orthorhombic Cs₂RbInAs₂ (space group Ibam) by r2SCAN+rVV10 => modulus of the rubidium nuclear quadrupole coupling e²Qq/h 27.4 MHz, max. NQR freq. (Rb) 13.9 MHz, electric field gradient Vzz at In 0.59 ×10²¹ V/m², In quadrupolar asymmetry parameter ηQ 0.44, modulus of the indium nuclear quadrupole coupling e²Qq/h 11.0 MHz, max. NQR freq. (In) 1.81 MHz
tetragonal Sr₂LaAl₂O₇ (space group I4/mmm) by DFT (r2SCAN) => modulus of the lanthanum nuclear quadrupole coupling e²Qq/h 4.56 MHz, max. NQR freq. (La) 0.978 MHz, electric field gradient Vzz at Al -0.23 ×10²¹ V/m², Al quadrupolar asymmetry parameter ηQ 0.00, modulus of the aluminum nuclear quadrupole coupling e²Qq/h 0.829 MHz, max. NQR freq. (Al) 0.249 MHz
orthorhombic Rb₂Au₂ZrTe₄ (space group C222) by r2SCAN+rVV10 => modulus of the zirconium nuclear quadrupole coupling e²Qq/h 5.73 MHz, max. NQR freq. (Zr) 1.72 MHz, electric field gradient Vzz at Te 24.1 ×10²¹ V/m², Te quadrupolar asymmetry parameter ηQ 0.86
tetragonal Cs₂MgF₄ (space group I4/mmm) by DFT (r2SCAN) => modulus of the magnesium nuclear quadrupole coupling e²Qq/h 8.29 MHz, max. NQR freq. (Mg) 2.49 MHz
hexagonal CaNi₃Ge₂ (space group P6/mmm) by DFT (r2SCAN) => modulus of the nickel nuclear quadrupole coupling e²Qq/h 10.1 MHz, max. NQR freq. (Ni) 5.03 MHz, electric field gradient Vzz at Ge -11.1 ×10²¹ V/m², Ge quadrupolar asymmetry parameter ηQ 0.00, modulus of the germanium nuclear quadrupole coupling e²Qq/h 52.5 MHz, max. NQR freq. (Ge) 8.75 MHz
tetragonal CaRh₂GaSi (space group P4/nmm) by DFT (r2SCAN) => modulus of the gallium nuclear quadrupole coupling e²Qq/h 8.31 MHz, max. NQR freq. (Ga) 4.16 MHz, electric field gradient Vzz at Si -2.43 ×10²¹ V/m², Si quadrupolar asymmetry parameter ηQ 0.00
Y3RhAu2Zn3 (space group P-62m) by DFT (r2SCAN) => modulus of the zinc nuclear quadrupole coupling e²Qq/h 8.71 MHz, max. NQR freq. (Zn) 2.61 MHz
monoclinic Rb₂HfBr₄Cl₂ (space group C2/m) by r2SCAN+rVV10 => modulus of the hafnium nuclear quadrupole coupling e²Qq/h 1003 MHz, max. NQR freq. (Hf) 215 MHz, electric field gradient Vzz at Br 12.1 ×10²¹ V/m², Br quadrupolar asymmetry parameter ηQ 0.17, modulus of the bromine nuclear quadrupole coupling e²Qq/h 90.3 MHz, max. NQR freq. (Br) 45.4 MHz
tetragonal Fe₂NiCu (space group P4mm) by DFT (r2SCAN) => modulus of the copper nuclear quadrupole coupling e²Qq/h 2.07 MHz, max. NQR freq. (Cu) 1.04 MHz
trigonal RaPtTeO₆ (space group P312) by DFT (r2SCAN) => modulus of the oxygen nuclear quadrupole coupling e²Qq/h 7.90 MHz, max. NQR freq. (O) 2.19 MHz
tetragonal ErCrO₄ (space group I4₁22) by r2SCAN+U => modulus of the oxygen nuclear quadrupole coupling e²Qq/h 2.60 MHz, max. NQR freq. (O) 0.690 MHz
orthorhombic BaSrAuSi₃ (space group Fmmm) by DFT (r2SCAN) => modulus of the strontium nuclear quadrupole coupling e²Qq/h 18.1 MHz, max. NQR freq. (Sr) 3.00 MHz
triclinic C₁₅H₁₇ClCuN₂O₂ (space group P-1) by r2SCAN+rVV10 => modulus of the chlorine nuclear quadrupole coupling e²Qq/h 23.6 MHz, max. NQR freq. (Cl) 11.9 MHz
orthorhombic CaPdCd₂ (space group Pnma) by DFT (r2SCAN) => modulus of the palladium nuclear quadrupole coupling e²Qq/h 135 MHz, max. NQR freq. (Pd) 39.9 MHz, electric field gradient Vzz at Cd 10.6 ×10²¹ V/m², Cd quadrupolar asymmetry parameter ηQ 0.77
orthorhombic Co₂NiPd₆ (space group Fmmm) by DFT (r2SCAN) => modulus of the nickel nuclear quadrupole coupling e²Qq/h 7.15 MHz, max. NQR freq. (Ni) 3.60 MHz
orthorhombic LaZrNi₁₀ (space group Pmmm) by DFT (r2SCAN) => modulus of the zirconium nuclear quadrupole coupling e²Qq/h 39.6 MHz, max. NQR freq. (Zr) 11.8 MHz
orthorhombic Ba₂InSbS₅ (space group Cmc2₁) by r2SCAN+rVV10 => modulus of the antimony nuclear quadrupole coupling e²Qq/h 229 MHz, max. NQR freq. (Sb) 68.6 MHz
tetragonal La₅Mg₄Zn₄ (space group I4/m) by DFT (r2SCAN) => modulus of the zinc nuclear quadrupole coupling e²Qq/h 8.85 MHz, max. NQR freq. (Zn) 2.46 MHz
orthorhombic VMoB (space group Pnma) by DFT (r2SCAN) => modulus of the molybdenum nuclear quadrupole coupling e²Qq/h 1.28 MHz, max. NQR freq. (Mo) 0.353 MHz, electric field gradient Vzz at B -0.40 ×10²¹ V/m², B quadrupolar asymmetry parameter ηQ 0.44, modulus of the boron nuclear quadrupole coupling e²Qq/h 0.393 MHz, max. NQR freq. (B) 0.203 MHz
tetragonal NiPdPtZn (space group I-4m2) by DFT (r2SCAN) => modulus of the palladium nuclear quadrupole coupling e²Qq/h 70.9 MHz, max. NQR freq. (Pd) 21.3 MHz, electric field gradient Vzz at Zn -1.55 ×10²¹ V/m², Zn quadrupolar asymmetry parameter ηQ 0.00, modulus of the zinc nuclear quadrupole coupling e²Qq/h 4.59 MHz, max. NQR freq. (Zn) 1.38 MHz
tetragonal Ti₂NiGa (space group P4/mmm) by DFT (r2SCAN) => modulus of the nickel nuclear quadrupole coupling e²Qq/h 17.2 MHz, max. NQR freq. (Ni) 8.59 MHz, electric field gradient Vzz at Ga -8.53 ×10²¹ V/m², Ga quadrupolar asymmetry parameter ηQ 0.00, modulus of the gallium nuclear quadrupole coupling e²Qq/h 35.3 MHz, max. NQR freq. (Ga) 17.6 MHz
tetragonal K₃ReO₄ (space group I-42m) by DFT (r2SCAN) => modulus of the oxygen nuclear quadrupole coupling e²Qq/h 4.27 MHz, max. NQR freq. (O) 1.28 MHz
monoclinic Cu₂Au₆Zn (space group C2/m) by DFT (r2SCAN) => modulus of the zinc nuclear quadrupole coupling e²Qq/h 7.75 MHz, max. NQR freq. (Zn) 2.09 MHz
BiSnS2Cl (space group C2/m) by r2SCAN+rVV10 => modulus of the chlorine nuclear quadrupole coupling e²Qq/h 14.8 MHz, max. NQR freq. (Cl) 7.44 MHz